PBEsol predicts that FeCo7 intermetallic (space group No. 47) has an average volume per atom of 10.5 Å3/atom.

r²SCAN+D3(BJ) gives C6Br4F8N2O6 (space group P-1) an average volume per atom of 16.5 Å3/atom.

PBEsol predicts that In5B3As5Sb3 (space group No. 160) has an average volume per atom of 24.5 Å3/atom.

MS-PBEl gives InAlO3 (space group Pm-3m) an average volume per atom of 10.1 Å3/atom.

PET-OMat-S (machine-learned potential) predicts that La4Ir3Zn intermetallic (space group No. 25) has an average volume per atom of 25.0 Å3/atom.

PBEsol predicts that Sc4TiMnCo6 (space group P-3m1) has an average volume per atom of 13.4 Å3/atom.

PBEsol gives Pb4Cd4Se2Te3S3 (space group Pm) (remark: doubtful: the cells may differ in a second way, such as a distortion that only some of them made, so their differences needn't come from the stated change) an average volume per atom of 28.1 Å3/atom.

HSE06 predicts that Sc2FeVO6 (space group R3) (-1.6% biaxial strain in the (0001) plane) has an average volume per atom of 10.7 Å3/atom.